Ca$_2$ZnO$_3$ (Pnma)
functional: PBEsol
Debye temperature from elastic constants: 533.9 K

Al2CO (R-3m), at 12 GPa
functional: PBEsol
mean atomic volume: 9.4 Å3/atom

ordered MgSi$_{0.5}$Sn$_{0.5}$ (I4/mmm)
functional: LDA
lowest zone-center optical phonon frequency (negative if imaginary): 98.12 cm⁻¹

YMoO$_3$ (Pnma)
functional: PBEsol
remark: not the ground state
density of electronic states g(E) within roughly 0.4 eV on either side of the Fermi level: 0.499 states/eV per atom
degree of spin polarisation around E$_F$: 26.24 %
highest spin moment of any atom: 0.454 μ_B